HSE06 gives Se on P's site next to a vacancy of In in zinc-blende InP [F-43m] (charge -1, spin 1/2, about Cs symmetry, nucleus: P with 3 In at 2.51 to 2.53 Å, 4.02 Å from the atom with the most spin, mean of 2 alike) (remark: the isotropic part lacks core polarization) a smallest-magnitude principal value of the ³¹P hyperfine tensor of 50.2 MHz, a ³¹P hyperfine parameter Ayy (principal value of intermediate magnitude) of 50.7 MHz and a ³¹P principal hyperfine coupling constant (largest in magnitude) of 70.2 MHz.

HSE06 predicts that an O–Si defect pair (O_P–Si_Ga) in cubic GaP (charge +1, spin 1/2, about Cs symmetry, nucleus: P with 4 Ga at 2.33 to 2.37 Å, 2.33 Å from the atom with the most spin, mean of 2 alike) (remark: this charge is never the stable one; the isotropic part lacks core polarization) has a smallest-magnitude principal value of the ³¹P hyperfine tensor of 36.6 MHz, a ³¹P hyperfine parameter Ayy (principal value of intermediate magnitude) of 39.2 MHz and a ³¹P principal hyperfine coupling constant (largest in magnitude) of 69.2 MHz.

HSE06 gives P on Si's site next to a vacancy of Si in 3C-SiC [F-43m] (3C polytype, charge 0, spin 3/2, about Cs symmetry, nucleus: P with 4 C at 1.75 to 1.84 Å, part of the defect, 4.91 Å from the atom with the most spin) (remark: the isotropic part lacks core polarization) a smallest-magnitude principal value of the ³¹P hyperfine tensor of -14.2 MHz, a ³¹P hyperfine parameter Ayy (principal value of intermediate magnitude) of -14.7 MHz and a ³¹P principal hyperfine coupling constant (largest in magnitude) of -15.8 MHz.